Simulation summary

OsC₃O₃I₂ [C2/m], 189Os Mössbauer spectrum
functional: r2SCAN+rVV10
Os quadrupole interaction eQV_zz: -7.20 mm/s
electric field gradient V_zz at Os: -10.1 ×10²¹ V/m²
EFG asymmetry (Os): 0.31

FeNi₃Pd₄ [C2/m]
functional: r2SCAN+SOC
anisotropy constant K: 0.22 MJ/m³
magnetic anisotropy energy (MAE): 0.036 meV per magnetic atom
magnetocrystalline anisotropy field μ₀H_A: 0.69 T
κ (magnetic hardness): 0.65
theoretical maximum energy product: 129 kJ/m³

LaIr₂Zn₅ [Immm], 193Ir Mössbauer spectrum
functional: r2SCAN
Ir Mössbauer ΔE_Q: 0.90 mm/s
electric field gradient V_zz at Ir: 5.51 ×10²¹ V/m²
EFG asymmetry (Ir): 0.58

BaAg2SnSeS3 [P1], interstitial H
functional: HSE06
ε(1-/1+) − E_v: 0.44 eV
E_c − ε(1-/1+): 0.77 eV

Mg2TeSe [R3m]
functional: r2SCAN and r2SCAN+rVV10
remark: signs depend on the cell's orientation
r33 Pockels coefficient: -0.39 pm/V

NiCo₂IrSe₈ [P2/m]
functional: r2SCAN+SOC
anisotropy constant K: 0.11 MJ/m³
magnetic anisotropy energy (MAE): 0.051 meV per magnetic atom

MnCoAlB2 [Amm2]
functional: r2SCAN+SOC
anisotropy constant K: 0.084 MJ/m³
magnetic anisotropy energy (MAE): 0.012 meV per magnetic atom

NaHF₂ [R3̄m], at a temperature of 300 K
functional: r2SCAN
frequency at which the normalised accumulated lattice thermal conductivity reaches 50%: 79 1/cm

TiCoIrIn [F4̄3m]
functional: r2SCAN+SOC
orbital magnetic moment of cobalt with spins along c: 0.039 μB
orbital magnetic moment of iridium with spins along c: 0.030 μB
m_L(Co) with spins along the a direction: 0.040 μB
m_L(Ir) with spins along the a direction: 0.013 μB

Nb₂AuC [R3̄m], 197Au Mössbauer spectrum
functional: r2SCAN
Au Mössbauer ΔE_Q: -3.18 mm/s
electric field gradient V_zz at Au: -30.0 ×10²¹ V/m²
EFG asymmetry (Au): 0.00

Ba₄Cu [Pm3̄m]
functional: r2SCAN
plasma energy: 1.15 eV
Fermi-surface rms average of v_F: 2.72 ×10⁵ m/s
ρ_0 × λ: 110 ×10⁻¹⁶ Ω m²

I41md NbAs(001) on R-3c Ti2O3(11-20)
functional: r2SCAN+rVV10
remark: the work of separation and contact potential missed their lab checks
W_sep: 1.03 J m-2
contact potential across the interface: 0.59 eV

CaBr₂·6H₂O [P321], thulium substituting for calcium
functional: HSE06
remark: 4f levels left out
ε(1-/1+) − E_v: 3.58 eV
E_c − ε(1-/1+): 1.79 eV

Co₃PdPt₄ [Cmmm]
functional: r2SCAN+SOC
anisotropy constant K: 4.95 MJ/m³
magnetic anisotropy energy (MAE): 1.1 meV per magnetic atom
magnetocrystalline anisotropy field μ₀H_A: 15 T
κ (magnetic hardness): 2.92
theoretical maximum energy product: 145 kJ/m³

interface between V(110) and Mo₂C(101)
functional: r2SCAN+rVV10
remark: this method failed its lab check
W_sep: 5.07 J m-2
work of adhesion W_ad (at most 2γ_metal): 5.07 J m-2
Young contact angle θ_Y: 47 degrees

MgHfAu2 [P4/mmm]
functional: r2SCAN
magnitude of the Hf quadrupole coupling constant: 453 MHz
highest Hf NQR frequency: 97.0 MHz
electric field gradient V_zz at Au: -3.74 ×10²¹ V/m²
EFG asymmetry (Au): 0.00
magnitude of the Au quadrupole coupling constant: 49.5 MHz
highest Au NQR frequency: 24.8 MHz